Relaxed structures from a DFT study of cleavage through a sheet of Os on Rh sites in the (111) plane of Rh (Fm-3m); 4.0 Os per nm² or 1 per 4 primitive cells of the plane, neutral cell, cut between atomic planes 2.19 Å apart

They can include metastable forms, forms that only their symmetry keeps from distorting, and reference structures, such as a clean host or a free molecule. Many lattices were held, and may come from another functional. Learned potentials proposed many of the starting structures, and made any amorphous part.

A slab (1 Os and 27 Rh atoms), relaxed in r2SCAN with the first 4 atoms held:
28
Lattice="5.3743 0 0 2.6871 4.6543 0 0 0 25.7" pbc="T T F"
Rh 1.344 0.775 12.832
Rh 4.031 0.775 12.832
Rh 2.687 3.102 12.832
Rh 5.375 3.102 12.832
Rh 1.344 0.775 6.289
Rh 4.031 0.774 6.294
Rh 2.686 3.103 6.294
Rh 5.376 3.103 6.294
Rh 2.687 1.551 8.44
Rh 5.375 1.551 8.44
Rh 4.031 3.878 8.44
Rh 6.718 3.878 8.438
Rh 1.344 2.328 10.616
Rh 4.031 2.326 10.62
Rh 2.686 4.653 10.616
Rh 5.376 4.653 10.616
Rh 6.718 3.878 15.012
Rh 2.689 1.552 15.052
Rh 5.373 1.552 15.052
Rh 4.031 3.876 15.052
Rh 1.344 2.328 17.241
Rh 4.031 2.326 17.237
Rh 2.686 4.653 17.241
Rh 5.376 4.653 17.241
Os 1.344 0.775 19.298
Rh 4.031 0.777 19.408
Rh 2.69 3.101 19.408
Rh 5.372 3.101 19.408

A periodic cell of the crystal with a sheet of the guest (OsRh27), relaxed in r2SCAN:
{"group": "R-3m", "cell": {"a": 5.374, "c": 46.187}, "sites": [["Os", "3a", 0, 0, 0], ["Rh", "6c", 0, 0, 0.1429], ["Rh", "6c", 0, 0, 0.2856], ["Rh", "6c", 0, 0, 0.429], ["Rh", "9e", 0, 0.5, 0], ["Rh", "18h", 0.0001, 0.5001, 0.5715], ["Rh", "18h", 0.0002, 0.5001, 0.8571], ["Rh", "18h", 0.0023, 0.5012, 0.7139]]}
